{"formula": "shorted SrRuO3(001)/BaTiO3(001)/SrRuO3(001) MFM stack (tetragonal P4mm ferroelectric, RuO2 electrode termination)", "case": "17-cation-layer film, BaO termination, biaxial epitaxial strain of -1%, SrRuO3 (cubic perovskite) strained to the film lattice, abrupt monodomain model, polarization pointing from the first layer to the last", "xc": "r2SCAN+rVV10", "remark": "not checked against measurements", "mean cation Bader charge q_Bader in cation plane 1 [e]": 1.57, "mean cation Bader charge q_Bader in cation plane 2 [e]": 2.29, "mean cation Bader charge q_Bader in cation plane 3 [e]": 1.56, "mean cation Bader charge q_Bader in cation plane 4 [e]": 2.29, "mean cation Bader charge q_Bader in cation plane 5 [e]": 1.56, "mean cation Bader charge q_Bader in cation plane 6 [e]": 2.29}
{"formula": "NiSi (nickel silicide)", "sg": "Pnma", "case": "W_Si", "xc": "PBEsol on r2SCAN geometries", "remark": "not checked against measurements", "W impurity formation energy, referenced to bulk W and bulk Si [eV]": 3.30}
{"formula": "cleavage of the Ge–Ge bond in the Ge cluster model GeHF2-GeH3 by aqueous HF2⁻", "case": "with 3 extra explicit water molecules and 1 M etchant, via an associative route", "xc": "PBE0-D3(BJ)/SMD//B3LYP-D4", "remark": "this method missed its lab check", "free energy of the pre-reaction complex with respect to the isolated reactants at 25 °C [kJ mol⁻¹]": 29.2, "G(first intermediate, adduct) − G(separated reactants) at 25 °C [kJ mol⁻¹]": 16.7, "relative Gibbs energy of the adduct INT2 (25 °C, separated reactants as zero) [kJ mol⁻¹]": 64.5, "Gibbs energy of the third transition state relative to the separated reactants (Ge-Ge breaks, 25 °C) [kJ/mol]": 137.9, "INT3 free energy at 25 °C referenced to infinitely separated reactants (after bond scission, with a new group on the reaction center) [kJ mol⁻¹]": 111.5, "Gibbs free energy change at 25 °C from the separated reactants to transition state 4 (in which 2 H transfers occur) [kJ mol⁻¹]": 116.7}
{"formula": "AlN(0001), with NH2 on three in four of the top Al atoms and NH3 on the rest, carrying the product of Mo(CO)6 → Mo(CO)5* + CO", "case": "reaction Mo(CO)5* + H2 → Mo(CO)4(H2)* + CO, 1.00 nm² slab cell, gas phase at 10 Pa", "xc": "transition-state theory on HSE06-D3(BJ)//r2SCAN+rVV10", "remark": "not checked against measurements; a lower path may exist; the ligand could probably leave far faster unaided; the polar slab has an unscreened field; the saddle may be that of another motion", "log10 of the rate constant from the adsorbed state in s⁻¹ at 250 °C": 1.5}
{"formula": "gaseous Ta(NEt2)3⁻", "case": "anion of: tris(diethylamido)tantalum", "xc": "ωB97M-V//ωB97X-D3(BJ)", "remark": "more diffuse functions might bind the anion more; the ion is at best metastable", "2S+1 (ground state)": 2}
{"formula": "B-substituted wurtzite AlN (16.7% of all cation sites) with substitution limited to every second c-plane cation layer", "case": "Al40B8N48 supercell, zero stress", "xc": "r2SCAN meta-GGA", "remark": "the same calculation in r2SCAN+rVV10 missed its lab check", "ε∞ (E ⊥ c)": 4.34, "ε_∞ parallel to c": 4.47}
{"formula": "NbSi2", "sg": "P6222", "case": "interstitial N", "xc": "r2SCAN + defect scattering theory", "remark": "not checked against measurements", "Δρ_0,avg/c in the dilute limit [μΩ cm per at.%]": 49.8, "dilute-limit defect resistivity per at.% for current along a [μΩ cm per at.%]": 56.9, "c-axis residual resistivity per atomic percent in the dilute limit [μΩ cm per at.%]": 35.5}
{"formula": "OH-bearing a-SiO2 + 0.7 HCl(ads)/nm² in a rearranged geometry", "case": "reaction HCl(g) → HCl(surface, split or whole), 1.45 nm² surface cell", "xc": "RPA@PBEsol//r2SCAN+rVV10", "remark": "not checked against measurements; one patch of a glass that a learned potential made", "cumulative average reaction energy up to this coverage, starting from zero [eV]": -0.34}
{"formula": "gas-phase dissociative electron attachment e⁻ + ZnHPh → ZnH⁻ + Ph", "xc": "ωB97M-V//ωB97X-D3(BJ)", "remark": "not checked against measurements", "thermochemical threshold E_th(0 K) [eV]": 2.71}
{"formula": "bare (0001) face of ruthenium", "case": "HfCl4 adsorbed on a full inhibitor layer of HCOOH (bound by HCOOH → CHO2* + ½ H2; 7.6 per nm²), 1.57 nm² supercell", "xc": "r2SCAN+rVV10", "remark": "not checked against measurements", "energy of molecular adsorption, with negative values meaning bound [eV]": -1.16}
{"formula": "gaseous Al(CH3O)(CH3)2", "xc": "ωB97X-D3(BJ)", "total dipole moment [D]": 1.07}
{"formula": "oxygen vacancy (V_O) in amorphous indium gallium zinc oxide with In:Ga:Zn = 4:2:3", "case": "168-atom cell, configuration 2, Fermi energy at the conduction band edge, ½O2 reference", "xc": "r2SCAN meta-GGA", "remark": "a learned potential made the glass; not checked against measurements", "E_f + E_m (lowest formation energy, long-range migration barrier), q = +2 [eV]": 2.86}